elpasolite-type Cs2KAgF6 (element: Ag) was studied in r²SCAN+U+V, where its mean r2SCAN linear-response U equals 3.80 eV and its r2SCAN linear-response inter-site V averaged over the ligands equals 1.80 eV.

Within r²SCAN+U+V, Sr3Co2O5Br2 (Imm2) (element: Co) is found to have a mean r2SCAN linear-response U of 6.49 eV and a r2SCAN linear-response inter-site V averaged over the ligands of 1.11 eV.

Within r²SCAN+U+V, MnFeF6 (C2/c) (element: Mn) is found to have a mean r2SCAN linear-response U of 6.01 eV and a r2SCAN linear-response inter-site V averaged over the ligands of 1.34 eV.

FeF3 (P6322) (element: Fe) was studied in r²SCAN+U+V, where its mean r2SCAN linear-response U equals 4.69 eV and its r2SCAN linear-response inter-site V averaged over the ligands equals 0.99 eV.